hydroxylated m-HfO2(001) surface at a bridging OH coverage of 7.6 nm⁻², band of the antisymmetric Hf-O stretch of OH bonded to two Hf (mixed with the bend of OH bonded to two Hf; symmetric Hf-O stretch of OH bonded to two Hf; 3 modes per cell) at the reacting site before the step O-H* + MoO2Cl2 → O-MoO2Cl* + HCl, 1.1 nm² cell
functional: r²SCAN+rVV10
remark: such values missed their lab check in r2SCAN+rVV10; less sure, as it couples to atoms that were held
ω_harm (lowest mode of the band): 483 1/cm
ω_harm (highest mode of the band): 520 1/cm

a single Co adatom on Mo(110) with Zr in a quarter of its top layer
functional: transition-state theory on RPBE with r²SCAN+rVV10's prefactor
remark: not checked against measurements; functionals disagree on its spin; the added element's arrangement is assumed
Γ_hop per path in the easiest direction at 25 °C: 9.3e-06 s⁻¹
Γ_hop per path in the easiest direction at 100 °C: 0.032 s⁻¹
Γ_hop per path in the easiest direction at 250 °C: 350 s⁻¹
Γ_hop per path in the easiest direction at 400 °C: 61000 s⁻¹

alpha-aluminum(III) oxide (space group #167), Cl-Hf pair (Cl_O–Hf_Al), charge +1, spin 1/2, about C1 symmetry, nucleus: Al with 6 O at 1.84 to 2.00 Å, 3.48 Å from the atom with the most spin
functional: r²SCAN on HSE06 geometries
e²qQ/h of ²⁷Al: -4.49 MHz
Voronoi atomic spin population ρ: 0.006 electrons

orthorhombic disilicon dinitride oxide (space group #36), substitutional C on the N site, net spin 0 μB at charge +1 and 1 μB at charge 0
functional: r2SCAN meta-GGA
remark: a lower electronic state was found; one charge would lose its carrier to a band; such barriers missed their lab check, and real ones can be far lower
classical h⁺ capture barrier (CCD curve crossing, q_initial = 0): 0.37 eV
hole capture barrier from Marcus theory (initial charge state 0): 0.36 eV

amorphous InGaZnO_x (In/Ga/Zn molar ratio 1/1/2), O atom (bonded to 1 Ga and 2 Zn; 3.20 Å from the defect) at interstitial H (charge -1; as H on metal; nearest metals Zn at 1.6 Å, Zn at 1.9 Å, Ga at 2.5 Å, Zn at 2.6 Å and Ga at 3.0 Å)
functional: r2SCAN meta-GGA
remark: not checked against measurements; a learned potential made the glass; usually not the lowest form at this charge; without the cell's charged background, about 0.2 eV higher per unit of positive charge; with the core hole its sign may differ
initial-state ΔBE(O 1s) vs. the O mean in the defect-free film: -0.27 eV
O 1s BE shift (initial state only, same atom, defective minus pristine): 0.10 eV

cubic nickel disilicide (space group #225), substitutional Hf on the Ni site
functional: PBEsol on r²SCAN geometries
remark: not checked against measurements
Hf impurity formation energy, referenced to bulk Hf and bulk Ni: 3.40 eV

cubic germanium (space group #227), Ge-site Au at a perfect (undissociated) screw dislocation, Burgers vector 1/2⟨110⟩, line along ⟨110⟩, core structure: glide set, reconstructed with a double period, one defect per 16.1 Å of line
functional: dielectric-dependent r²SCAN hybrid on r²SCAN geometries
remark: the same calculation in r2SCAN missed its lab check in Si; an electronic state is unsure
segregation energy to the dislocation for charge state -1, sign chosen so that positive means attraction: 1.45 eV

As dangling bond (backed by three Ga) with added OH near the interface of HfO2 on GaAs(110), 1.1 Å into the GaAs from interface 2, the lower (110) face of GaAs against HfO2
functional: HSE06 hybrid DFT
remark: one site in one model; the site was built around H, so may be tight; a lower structure may be missing; the passivant doesn't stay bonded at the defect; the defect moves or rebonds away from this site; its depth differs with its charge; not checked against measurements
passivation reaction energy (negative if exothermic) exchanging atoms with O2 molecules and H2 molecules at a Fermi level at mid-gap of GaAs: -3.44 eV
H2O-based passivation reaction energy with 1/2 H2 by-product (negative if exothermic), Fermi energy at mid-gap of GaAs: -0.82 eV

gallium substituting for hafnium near the interface of amorphous HfO2 on amorphous In3GaZn2O8, 0.1 Å into the amorphous In3GaZn2O8 from interface 1, at a site bonded to 6 O
functional: TASK
remark: one site in one model; involves a charge at which the stack's own anions bond to each other; the same calculation in HSE06 missed its lab check
U_eff (q = 0): -0.51 eV

excess Mo atom in non-crystalline TiSi2O6, Fermi level at mid-gap
functional: HSE06 on r²SCAN geometries
remark: not checked against measurements; a learned potential made the glass; a higher charge may be more stable
energetically favoured charge state: 3 e

W(110)-(2×1)-O (θ = 1/2, 3-fold hollow sites), Hf atom (in Cl3Hf; bonded to 3 Cl, and to 2 O and W of the surface) of the adsorbed product of the step HfCl4 → HfCl3* + Cl*, coverage 0.88 per nm²
functional: RPBE ΔSCF on r²SCAN+rVV10 geometries
remark: its lab check passed, but had no case like this; its calibration, in a metal, may not carry over; the product may have lower forms; less sure for a transition metal in a compound
Hf 4f7/2 binding energy (referenced to the Fermi level, calibrated to one measured line): 16.20 eV

Pca2₁ HfO2 with 6.25% Gd on cation sites, compensated by vacancies on 1.56% of O sites, clamped to the polar phase's (001) plane at +1% biaxial strain, in its own lowest orientation, one quasi-random Hf30Gd2O63 cell
functional: r²SCAN+rVV10
remark: not checked against measurements
min(apc, bpc, cpc): 5.014 Å
intermediate pseudocubic lattice parameter: 5.087 Å
pseudocubic long-axis length: 5.303 Å

H at an interstitial site in amorphous Ga-Zn oxide (Ga:Zn = 1:1 at. ratio), 162-atom sample no. 5
functional: HISS + transition-state theory with r²SCAN prefactors
remark: a learned potential made the glass; the activation energy is too high, to judge by measurements
common logarithm of the defect's effective diffusion coefficient in cm² s⁻¹, 100 °C, EF = EC, trapping at charge -1 included: -21.5
common logarithm of the defect's effective diffusion coefficient in cm² s⁻¹, 200 °C, EF = EC, trapping at charge -1 included: -17.1
common logarithm of the defect's effective diffusion coefficient in cm² s⁻¹, 300 °C, EF = EC, trapping at charge -1 included: -14.2
common logarithm of the defect's effective diffusion coefficient in cm² s⁻¹, 400 °C, EF = EC, trapping at charge -1 included: -12.2

Hf0.5Zr0.5O2 in the tetragonal P42/nmc structure with Eu replacing 12.5% of the cations, charge-balanced by vacancies on 3.12% of the O sites, stress-free, one quasi-random Hf14Zr14Eu4O62 cell
functional: DFT (PBEsol)
remark: the same calculation in r2SCAN+rVV10 missed its lab check; the tetragonal cell is distorted, and is tetragonal only on average; nearer to cubic than to tetragonal
energy relative to the polar orthorhombic Pca2_1 phase: -24.8 meV per formula unit

Cl loss from CoCl2* to give CoCl* and Cl* on the Si-terminated (111) facet of CoSi2 already carrying 5.4 Co adatoms per nm², 1.12 nm² cell
functional: rev-vdW-DF2
remark: this method puts whole depositions too far uphill
reaction energy with each species adsorbed separately: 0.20 eV

Si2H6 adsorbed on fluorinated rutile SnO2(110) with 4.7 terminal and 4.7 bridging F per nm², coverage 0.78 per nm², intact
functional: r²SCAN+rVV10
remark: the gap nearly closes, so it's sensitive to the cell and method; at best metastable, as a reacted form is lower in r2SCAN+rVV10
slab deformation energy: 0.01 eV
adsorbate strain energy (distortion/interaction analysis): 0.05 eV
adsorbate-surface interaction energy E_int at the adsorbed geometry: -0.42 eV
dispersion component of the adsorption energy from the nonlocal correlation functional: -0.23 eV

amorphous InGaZnO_x (In/Ga/Zn molar ratio 2/1/1), Ga atom (bonded to 4 O; to 5 O without the defect; 2.24 Å from the defect) at an O vacancy (charge 0; the missing O was bonded to 1 In and 2 Ga; nearest metals In at 1.6 Å, Ga at 1.7 Å, Ga at 2.2 Å, Zn at 3.4 Å and Zn at 3.5 Å)
functional: LAK on r²SCAN geometries
remark: such values missed their lab check; a learned potential made the glass
⁷¹Ga quadrupolar coupling constant C_Q: 31.3 MHz

a CuInP2S6-type monolayer of CuBiP2Se6 in its polar form, the polar form is taken with its dipole pointing up, doped by two symmetric gates, carriers at 300 K, atoms held fixed, steps are vacuum above minus below, each extrapolated to the plane midway between the outermost atoms
functional: r²SCAN+rVV10
remark: not checked against measurements
electrostatic potential step Δφ at a 2D hole density of 10×10¹³ cm⁻²: 305.2 mV
electrostatic potential step Δφ at a 2D hole density of 3×10¹³ cm⁻²: 299.4 mV
electrostatic potential step Δφ at a 2D hole density of 1×10¹³ cm⁻²: 293.8 mV
potential step at zero carrier density: 289.7 mV
electrostatic potential difference across the stack at an electron concentration of 1×10¹³ cm⁻²: 279.5 mV
electrostatic potential difference across the stack at an electron concentration of 3×10¹³ cm⁻²: 270.4 mV

acetic acid adsorbed on AlN(10-10), with one OH on each top Al and one H on each top N, coverage 1.08 per nm², intact
functional: ωB97M-V//r²SCAN+rVV10
remark: not checked against measurements; the surface is metastable, as it has a lower form
adsorbate binding energy Eb (more negative = stronger binding): -0.84 eV

N on O's site with added H near the interface of amorphous Al2O3 on ZnO(11-20), 2.3 Å into the ZnO from interface 1
functional: HSE06 hybrid DFT
remark: one site in one model; the passivant doesn't stay bonded at the defect; an unsure charge correction; not checked against measurements
H binding energy, EF at the valence band top of ZnO, reference interstitial H 5.5 Å into ZnO, positive when bound: -0.07 eV

missing O atom near the interface of an Al2O3 film on Si(001), 0.5 Å into the amorphous Al2O3 from interface 2, the lower (001) face of Si against Al2O3, at a site bonded to 1 Al + 1 Si
functional: HISS
remark: one site in one model; includes a wider rearrangement of the stack; not converged with the cell's size; a lower structure may be missing; the same calculation in HSE06 missed its lab check
U_eff (q = +1): -1.41 eV

rhombohedral IGZO (space group #160), Pt interstitial, in the growth that favours it most, with chemical potentials relative to the elements of 0 eV for Pt
functional: r²SCAN with HSE06 band edges
remark: a lower state may be missing; not checked against measurements
E_f(q = +1, EF = E_VBM): 2.30 eV
E_f(q = 0, EF = E_VBM): 4.21 eV

bare Si(111), with adatoms and rest atoms (2×2), In atom (in CH3In; bonded to C, and to 2 Si of the surface) of reacted InMe3 (split into CH3In (on Si) and 2 × CH3 (on Si)), coverage 0.65 per nm²
functional: PBEsol ΔSCF on r²SCAN+rVV10 geometries
remark: not checked against measurements; the real surface's full reconstruction is left out; other products may be lower
In 3d5/2 core-level shift vs. In bonded to 3 C in gas-phase TMIn: -1.88 eV

initially bare GaAs(110), after adsorbing 3.0 H per nm², 1.35 nm² cell
functional: HSE06//r²SCAN+rVV10
remark: r2SCAN+rVV10 missed its lab check on level shifts
surface-modification-induced change in vacuum level relative to the electrostatic potential at the slab center: -0.07 eV

zinc-blende Si0.5Ge0.5, C-H pair (C_Si–H_i), an ordered alloy, net spin 1 μB at charge 0 and 0 μB at charge -1, in a metastable form at charge -1
functional: DD-r²SCAN
remark: the same atoms are lower as another defect; such values missed their lab check
Eem for electron capture at q = 0 (vertical, if radiative): 0.07 eV
vertical photoionisation energy for electron release from charge state -1: 0.42 eV
Eem for hole capture at q = -1 (vertical, if radiative): 0.67 eV
vertical photoionisation energy for hole release from charge state 0: 1.02 eV

bare Al(111) surface, ordered monolayer of the thiol C12H10S (R-SH → RS* + ½ H2, R = biphenyl-4-yl), 4.84 molecules per nm², 2 per cell
functional: rev-vdW-DF2
mean count of surface attachment bonds: 2 per molecule
mean S_ads–Al_surf bond length: 2.51 Å

the reaction Ni(EtCp)2* → Ni(cyclo[C(CHCH3)CHCHCHCH])(EtCp)* + H* on Ni/Si-terminated NiSi(010) (axes b < a < c)
functional: harmonic transition-state theory on r²SCAN+rVV10//rev-vdW-DF2
remark: the same calculation in rev-vdW-DF2 missed its lab check on barriers
200 °C forward rate constant, log10(k/s⁻¹): 5.9
300 °C forward rate constant, log10(k/s⁻¹): 7.1
400 °C forward rate constant, log10(k/s⁻¹): 8.0
common logarithm of the reaction probability per molecule striking the surface from the gas at 300 °C: 0.0

monoclinic zirconium(IV) oxide (space group #14), Mg-Ta pair (Mg_Zr–Ta_Zr), charge 0, spin 1/2, about C1 symmetry, nucleus: Zr with 7 O at 2.06 to 2.26 Å, 2.26 Å from the atom with the most spin
functional: HSE06 hybrid DFT
remark: this charge is never the stable one; the isotropic part lacks core polarization
Zr-91 spin-dipolar hyperfine constant A_dip (A∥ = A_iso + 2A_dip): 0.45 MHz

reaction of W(OH)2Br3 with H2O to form W(OH)3Br2 and HBr in the gas phase
functional: ωB97X-D3(BJ)
distance between the W and Br atoms of the reacting bond in the first reactant: 2.43 Å
Mayer bond order of the first reactant's reacting tungsten–bromine bond: 1.08
Hirshfeld charge of W in the first reactant: 0.59 e
length of the hydrogen–oxygen bond that reacts in the second reactant: 0.96 Å
BO_Mayer(H–O) of the reacting bond in reactant 2: 1.00

wurtzite GaN (space group P63mc), Mg on Ga's site next to interstitial F, charge 0, Cs symmetry, local vibrational mode: the 2nd highest of 6, mostly of atoms other than the defect's F and Mg
functional: r2SCAN meta-GGA
remark: may lie within the host's longitudinal optical band
modal KE fraction (N neighbour, 2.02 Å from defect Mg): 0.59
modal KE fraction (N neighbour, 1.99 Å from defect Mg): 0.07
modal KE fraction (N neighbour, 1.98 Å from defect Mg): 0.06
modal KE fraction (N neighbour, 2.37 Å from defect Mg): 0.02

a-InZnO (In:Zn = 2:1), Zn atom (bonded to 4 O; 3.34 Å from the defect) at an O vacancy holding two H (charge 0; as two H on metals; the missing O was bonded to 4 In; nearest metals In at 2.1 Å, In at 2.3 Å, In at 2.4 Å, In at 2.8 Å and Zn at 3.7 Å)
functional: r2SCAN meta-GGA
remark: such values missed their lab check; a learned potential made the glass
⁶⁷Zn NQCC (C_Q): -22.4 MHz
EFG tensor asymmetry: 0.14

amorphous InGaZnO_x (In/Ga/Zn molar ratio 1/3/6), Ga atom (bonded to 5 O; 3.68 Å from the defect) at interstitial H (charge +1; as a hydroxyl; nearest metals Ga at 2.4 Å, Ga at 2.5 Å, Zn at 2.8 Å, In at 3.4 Å and Zn at 3.5 Å)
functional: LAK on r²SCAN geometries
remark: such values missed their lab check; a learned potential made the glass
⁷¹Ga quadrupolar coupling constant C_Q: 26.9 MHz